Computed values

[B2GP-PLYP-D3(BJ)//ωB97X-D3(BJ)] EI fragmentation Fe(CO)4(N2) + e⁻ → [CO]⁺ + Fe(CO)3(N2) + 2e⁻ (gas phase) (remark: this method's mean absolute error is over its lab check's limit; the double hybrid and the other functionals disagree; spin-contaminated): 0 K thermochemical threshold energy = 17.27 eV